Li3PdH3 in P4/mmm by phonons alone in r2SCAN, at 300 K => electron λ_mfp (300 K, r2SCAN) 35.3 nm
intermetallic Rh₂ZnIn in Fm3̄m by phonons alone in r2SCAN, at 300 K => electron λ_mfp (300 K, r2SCAN) 39.5 nm
ZrZnGe (zirconium zinc germanide) in I4/mmm by phonons alone in r2SCAN, at 300 K => electron λ_mfp (300 K, r2SCAN) 6.8 nm
intermetallic HoCd in Pm3̄m by phonons alone in r2SCAN, at 300 K => electron λ_mfp (300 K, r2SCAN) 4.4 nm